DFT results

Crystal  Case  Method  Remark  Hf 4f7/2 BE shift from the substrate signal [eV]
amorphous HfO$_{2}$ with 6.7 OH groups/nm²  surface Hf atom (bonded to 6 O, and to N of the adsorbate; 3.2 Å below the adsorbate-free surface's top heavy atom) beside intact adsorbed NH3, coverage 0.84 per nm²  PBEsol ΔSCF on r²SCAN+rVV10 geometries  its lab check passed, but had no case like this; one small patch, and a learned potential made the glass; less sure for a transition metal in a compound  0.22